First-principles data

Calculations on MnFeSi2 (space group P21) with r2SCAN (remark: the crystal is unstable) yield an energy given off on taking up F2 of 8.63 eV per molecule.